At the r²SCAN+rVV10 with HSE06 band edges level, F-43m CdS(100)/C2/m Ga4GeO8(001), lattice match 2 shows a VBM of the film relative to the substrate of 1.33 eV and a CBM of the film relative to the substrate of -0.809 eV.